At the DFT-PBEsol level, Cd2EuP2 in P-3m1, No. 164 (at 6 GPa) shows a largest atomic spin magnetic moment of 6.549 Bohr magnetons.